{"formula": "cubic Sc₃BeC (scandium beryllium carbide)", "sg": "Pm3̄m", "xc": "r2SCAN", "E_form [eV per atom]": -0.3}
{"formula": "hexagonal La₂PdAs₂ (lanthanum palladium arsenide)", "sg": "P6₃/mmc", "xc": "r2SCAN+rVV10", "E_form [eV per atom]": -1.6}
{"formula": "LiZrPtZn", "sg": "F-43m", "xc": "r2SCAN", "computed bandgap energy [eV]": 0.0}
{"formula": "cubic Er₆Y₂Se₇ (erbium yttrium selenide)", "sg": "Fm3̄m", "xc": "r2SCAN", "E_form [eV per atom]": -1.8}
{"formula": "hexagonal BeAl₂C₂ (beryllium aluminum carbide)", "sg": "P6₃/mmc", "xc": "PBE", "E_form [eV per atom]": 0.0}
{"formula": "KBF2(OH)2", "sg": "P212121", "xc": "an optimally tuned hybrid", "computed bandgap energy [eV]": 11.2}
{"formula": "trirutile-type LiNbMoO₆", "xc": "r2SCAN", "theoretical density [g/cm³]": 4.80, "energy above the convex hull of competing phases [meV per atom]": 4, "crystal binding energy relative to isolated atoms [eV per atom]": 5.89}
{"formula": "orthorhombic CsHClF", "sg": "Ima2", "xc": "r2SCAN", "computed bandgap energy [eV]": 5.8}